DFT results

formula; symmetry; system; functional; remark; surface energy γ [J m⁻²]
(0 0 1)-oriented B2 Ir1 Pt1 surface; Pmma, orthorhombic; -; r2SCAN meta-GGA; -; 0.5
(1 1 1)-oriented F8 S1 surface; C2/c, monoclinic; -; r2SCAN+rVV10; -; 0.1
(0 0 1)-oriented Hf5 P10 Th2 U2 surface; P-1, triclinic; -; r2SCAN meta-GGA; -; 1.4
NiAl4GeO9; Cc; (110) surface; r2SCAN+U; may be polar; 2.0
Ag2ZnSnS4; Pm; (111) surface; r2SCAN+rVV10; -; 0.5
(1 0 1)-oriented H2SiCO surface; I2_12_12_1, orthorhombic; -; r2SCAN+rVV10; may be polar; 1.6
(1 1 0)-oriented Mn1 Ru2 Ta1 surface; Fm-3m, cubic; -; r2SCAN meta-GGA; -; 2.6
(1 1 6)-oriented Ge6 Pt11 surface; P-4m2, tetragonal; -; r2SCAN meta-GGA; -; 1.1
(0 0 1)-oriented Cu7 O32 Ru1 V8 surface; C2/m, monoclinic; -; r2SCAN meta-GGA; -; 0.1
(2 0 -1)-oriented Ca9 O12 Y2 surface; C2/m, monoclinic; -; r2SCAN meta-GGA; -; 1.3
(0 0 1)-oriented N2 Nb1 Ti1 surface; P4/mmm, tetragonal; -; r2SCAN meta-GGA; -; 1.4
(2 1 0)-oriented L12 YAl3 surface; -; -; r2SCAN meta-GGA; -; 1.2
(1 1 2)-oriented Ca1 P1 Rh2 Zn1 surface; P4/nmm, tetragonal; -; r2SCAN meta-GGA; -; 1.1
(1 1 -1)-oriented Ba2 F18 Na3 Th3 surface; Cm, monoclinic; -; r2SCAN+rVV10; may be polar; 0.6
(1 1 0)-oriented Cu2 Se3 Si1 surface; Cc, monoclinic; -; r2SCAN+rVV10; -; 0.5
(0 1 0)-oriented Ga1 Ge1 Si2 W2 surface; Aem2, orthorhombic; -; r2SCAN meta-GGA; -; 2.1
(0001)-oriented minrecordite CaZn(CO3)2 surface; -; -; r2SCAN meta-GGA; -; 0.7
CdBeTe2; Pca21; (100) surface; r2SCAN+rVV10; -; 0.5
(2 1 2)-oriented Ni2 Sn1 Zr2 surface; P4_2/mnm, tetragonal; NSP calculation; r2SCAN meta-GGA; -; 1.8
(20-21)-oriented alpha-quartz BeF2 surface; P3_121, trigonal; -; r2SCAN+rVV10; -; 0.9
SrLaHf2N4; R-3m; (0001) surface; r2SCAN meta-GGA; -; 1.4
(1 1 1)-oriented Heusler Ir2MnAl surface; Fm-3m, cubic; -; r2SCAN meta-GGA; -; 2.8
(1 0 1)-oriented alpha-BaAl2Ge2 surface; -; -; r2SCAN meta-GGA; -; 0.8
(0 1 1)-oriented O7 Pb1 Ru2 Tl1 surface; Imma, orthorhombic; -; r2SCAN meta-GGA; -; 0.9